## β-Be3N2, +2.4% biaxial strain in the (0001) plane, other dimensions held
HSE06+BSE results
binding energy of the first direct exciton: 0.320 eV
energy of the first bright exciton: 5.576 eV
refractive index at 589 nm including excitonic effects: 2.236

## HfO2 in Pca21, #29, +1% biaxial strain in the (100) plane
HSE06+BSE results
binding energy of the first direct exciton: 0.658 eV
energy of the first bright exciton: 5.634 eV
refractive index at 589 nm including excitonic effects: 2.248
observed: unstrained HfO2 (phase not stated): refractive index = 1.95 (infrared)

## BaMoO4 in I41/a, #88, on the lattice of PbMoO4
HSE06+BSE results
binding energy of the first direct exciton: 1.701 eV
energy of the first bright exciton: 4.084 eV
refractive index at 589 nm including excitonic effects: 2.029

## HI in Cmc21, #36, at 1 GPa
HSE06+BSE results
binding energy of the first direct exciton: 1.049 eV
energy of the first bright exciton: 4.056 eV
refractive index at 589 nm including excitonic effects: 2.169